compound; space group; functional; formation energy [eV/atom]
TiCoPtAl; F-43m; r²SCAN; -0.9
Fr2Te2Se3; C2/m; r2SCAN+rVV10; -0.7
Cu₂TbNdO₂Te₂; P4mm; r²SCAN; -2.0
Au3GeSb; C2/m; r²SCAN; 0.1
Ca2IrIn3; P63/mmc; r²SCAN; -0.5
C₃H₁₁N₁₁O₃; P1̄; r2SCAN+rVV10; 0.0
MnY₂S₄; Fd3̄m; r²SCAN; -2.0
SmCsSe₄; P4/nbm; r2SCAN+rVV10; -1.4